Computed values

Crystal; Symmetry; Case; Functional; Remark; E_form [eV]
Sr4Ga3Ge; Pmm2; neutral Ga vacancy (site 2 of 3), 32-atom cell, from the pure elements; PBEsol; -; 1.31
Ga2CuTe4; No. 121; neutral vacant copper site, 35-atom cell, from the pure elements; r2SCAN; -; 0.59
Nb3Ta5C4; No. 8; neutral vacant tantalum site (site 2 of 5), 36-atom cell, from the pure elements; r2SCAN; -; 5.28
SnAlFe6; No. 123; neutral boron in an interstitial position, 32-atom cell, from the pure elements; PET-OMat-S (machine-learned potential); -; 0.24
Ga2Ti3Hf; No. 26; neutral vacant gallium site (next to 1 Hf and 8 Ti), 24-atom cell, from the pure elements; PET-OMAD-S (machine-learned potential); -; 2.53
Ni4Pt4Fe; No. 139; neutral antisite iron on the nickel sublattice, 27-atom cell, from the pure elements; MACE-MPA-0 (machine-learned potential); -; -0.20
LiNb3O8 (lithium triniobate); No. 1; neutral vacant niobium site (site 3 of 3), 36-atom cell, from the pure elements; r2SCAN+D3(BJ); doubtful: it includes the strain energy of another functional's geometry; 13.56
Pt14FeTi; No. 123; neutral vacant platinum site (site 5 of 5), 32-atom cell, from the pure elements; vdW-DF-cx; doubtful: it includes the strain energy of another functional's geometry; 1.85
Rb2AsP2; No. 69; neutral antisite arsenic on the phosphorus sublattice, 50-atom cell, from the pure elements; MS-PBEl; doubtful: it includes the strain energy of another functional's geometry; 0.10
ZnMgO2; No. 122; neutral vacant oxygen site, under +0.75% of biaxial strain in the (001) plane, 32-atom cell, from the pure elements; MACE-MPA-0 (machine-learned potential); -; 5.26
PtCa2O4; No. 65; neutral vacant calcium site, 28-atom cell, from the pure elements; LDA; doubtful: it includes the strain energy of another functional's geometry; 7.82
MoSi; P4/nmm; neutral Si-on-Mo antisite, 32-atom cell, Mo-rich; PBEsol; -; 2.98
In3Pd12Sb; No. 123; neutral antisite antimony on the indium sublattice (site 1 of 2), 32-atom cell, from the pure elements; r2SCAN; -; 0.04
SnCdPb6S8; No. 10; neutral vacant sulfur site (next to 5 Pb and 1 Sn), 32-atom cell, from the pure elements; HSE06; doubtful: it includes the strain energy of another functional's geometry; 2.17
V4TaZr; No. 216; neutral antisite vanadium on the tantalum sublattice, 24-atom cell, from the pure elements; r2SCAN; -; 0.80
Ni2TiSi2; No. 139; neutral vacant nickel site, 25-atom cell, from the pure elements; PBEsol; -; 1.24
Al6Zn2Sr; No. 123; neutral vacant strontium site, 36-atom cell, from the pure elements; HSE06; doubtful: it includes the strain energy of another functional's geometry; 2.26
Zn5Mg3O8; No. 6; neutral vacant oxygen site (site 4 of 8), 32-atom cell, from the pure elements; SevenNet-0 (machine-learned potential); -; 4.60
Rh2YLaGe4; No. 12; neutral interstitial germanium, 32-atom cell, from the pure elements; BEEF-vdW; doubtful: it includes the strain energy of another functional's geometry; 1.03
Hf4In2ScN7; No. 12; neutral vacant hafnium site (site 1 of 2), 28-atom cell, from the pure elements; LDA; doubtful: it includes the strain energy of another functional's geometry; 3.27
alpha-yttrium disilicate; -; neutral vacant oxygen site (site 10 of 14), 44-atom cell, from the pure elements; SevenNet-0 (machine-learned potential); -; 6.24
Ti2ZrN3; No. 164; neutral vacant zirconium site, 48-atom cell, from the pure elements; HSE06; doubtful: it includes the strain energy of another functional's geometry; 2.60
Al3Hf4; No. 65; neutral carbon in an interstitial position, 28-atom cell, Al-rich; rev-vdW-DF2; doubtful: it includes the strain energy of another functional's geometry; 1.11
NbTa3O10; No. 1; neutral vacant oxygen site (site 1 of 10), 28-atom cell, from the pure elements; LAK; doubtful: it includes the strain energy of another functional's geometry; 6.42
ScHfGa6; P4/mmm; neutral Ga vacancy (next to 8 Ga, 2 Hf and 2 Sc), 32-atom cell, from the pure elements; MACE-MPA-0 (machine-learned potential); -; 0.71
WNb6C2N5; No. 1; neutral antisite nitrogen on the carbon sublattice (next to 6 Nb), 28-atom cell, from the pure elements; PBEsol; -; -2.11
Ru3TaB; No. 221; neutral interstitial ruthenium, 40-atom cell, from the pure elements; HSE06; doubtful: it includes the strain energy of another functional's geometry; 3.75
SnPt4; No. 15; neutral vacant tin site, 30-atom cell, Pt-rich; r2SCAN; -; 1.24
GaRh6V; No. 123; neutral vacant rhodium site (next to 2 Ga, 8 Rh and 2 V), 32-atom cell, from the pure elements; LDA; doubtful: it includes the strain energy of another functional's geometry; 2.58
Cu3TeS3F; No. 160; neutral vacant sulfur site, 32-atom cell, from the pure elements; r2SCAN; doubtful: it includes the strain energy of another functional's geometry; 1.42
BiCuPd14; No. 38; neutral vacant palladium site (site 5 of 7), 32-atom cell, from the pure elements; r2SCAN; -; 1.32
Sc2Pt2Ga3Al; Cm; neutral Sc-on-Pt antisite (next to 1 Al, 5 Ga and 3 Sc), 32-atom cell, from the pure elements; r2SCAN+SOC; doubtful: it includes the strain energy of another functional's geometry; 3.62